DFT results

compound	space group	method	remark	resistivity–mean free path product for transport along a, constant-λ approximation [×10⁻¹⁶ Ω m²]	resistivity–mean free path product for transport along c, constant-λ approximation [×10⁻¹⁶ Ω m²]	direction-averaged ρ₀λ product (constant mean free path approximation) [×10⁻¹⁶ Ω m²]
L10 ZnPt	#123	RPBE	not checked against measurements	13.2	8.27	11.0